First-principles data

Task: estimate the GGA-PBEsol result for Bi2AuSm (P4/nmm).
Answer: f → unoccupied band transition energy within Hubbard-I 6.2 eV

Q: What does GGA-PBEsol give for HfNd3Sb5 (P63/mcm)?
A: The f → unoccupied band transition energy within Hubbard-I is 5.6 eV.

Q: What does GGA-PBEsol give for Ag4Yb (I4/m)?
A: The f → unoccupied band transition energy within Hubbard-I is 0.1 eV.

Q: What does GGA-PBEsol give for BaNdO4B (P-6m2)?
A: The f → unoccupied band transition energy within Hubbard-I is 6.4 eV.